Relaxed structures from a DFT study of the gas-phase ligand exchange PtH(MeCp)(CH3)2 + AlH3 → PtH2(MeCp)(CH3) + AlH2(CH3)

They can include metastable forms and fragments. Learned potentials proposed many of the starting structures.

The products' complex (1 Al, 8 C, 17 H and 1 Pt atoms, singlet), relaxed in ωB97X-D3(BJ):
27
pbc="F F F"
Pt 0.476 -0.687 0.672
C 0.366 -2.2 -0.739
H -0.224 -3.024 -0.312
H -0.139 -1.808 -1.632
H 1.357 -2.572 -1.026
C 2.168 2.271 -0.939
H 2.617 2.849 -1.767
H 1.379 2.906 -0.503
H 2.956 2.15 -0.175
C -2.608 -0.485 -0.605
H -2.175 -0.229 -1.583
H -2.765 -1.572 -0.561
H -3.589 0.008 -0.521
C -1.705 -0.026 0.499
C -0.883 1.139 0.476
H -0.821 1.849 -0.347
C -0.193 1.234 1.737
H 0.505 2.02 2.022
C -0.588 0.131 2.535
H -0.238 -0.089 3.543
C -1.5 -0.672 1.766
H -2.002 -1.578 2.104
H 1.385 -1.757 1.328
Al 1.527 0.533 -1.616
H 2.631 -0.493 -2.152
H 1.942 -0.419 0.191
H 0.122 0.521 -2.392

The reactants' complex (1 Al, 8 C, 17 H and 1 Pt atoms, singlet), relaxed in ωB97X-D3(BJ):
27
pbc="F F F"
Pt 0.464 0.429 -0.19
C -1.355 1.22 -0.778
H -2.105 0.417 -0.777
H -1.642 1.999 -0.057
H -1.307 1.657 -1.783
C 1.091 2.393 -0.368
H 0.724 2.95 0.506
H 0.707 2.867 -1.28
H 2.19 2.42 -0.387
C -1.849 -1.354 1.455
H -2.223 -1.733 0.492
H -2.434 -0.468 1.739
H -2.011 -2.132 2.218
C -0.391 -1.027 1.355
C 0.297 0.039 2.028
H -0.153 0.742 2.728
C 1.693 -0.049 1.69
H 2.476 0.622 2.042
C 1.862 -1.119 0.779
H 2.796 -1.435 0.316
C 0.57 -1.722 0.562
H 0.368 -2.588 -0.066
H 0.936 0.521 -1.682
Al -0.116 -1.023 -2.473
H -1.432 -1.703 -1.863
H -0.331 0.042 -3.645
H 1.173 -1.97 -2.563

An intermediate (1 Al, 8 C, 17 H and 1 Pt atoms, singlet), relaxed in ωB97X-D3(BJ):
27
pbc="F F F"
Pt 0.49 0.796 -0.416
C 0.027 1.059 -2.427
H 0.464 0.268 -3.053
H -1.069 1.027 -2.543
H 0.378 2.029 -2.808
C -0.795 2.554 -0.142
H -0.959 3.222 0.743
H -1.804 2.197 -0.389
H -0.455 3.265 -0.903
C -1.639 -2.376 1.184
H -2.493 -2.208 0.512
H -1.792 -1.772 2.094
H -1.635 -3.434 1.493
C -0.344 -2.014 0.527
C 0.967 -2.217 1.116
H 1.142 -2.627 2.113
C 1.911 -1.711 0.268
H 2.987 -1.667 0.448
C 1.248 -1.131 -0.915
H 1.735 -1.161 -1.893
C -0.177 -1.453 -0.734
H -0.959 -1.361 -1.489
H 1.615 1.798 -0.669
Al 0.121 1.914 1.768
H -1.098 1.431 2.662
H 1.116 3.044 2.26
H 1.023 0.527 1.193
